Compound, Symmetry, Functional, V/N [Å^3/atom]
YWC2, P63/mmc, GGA-PBE, 13.0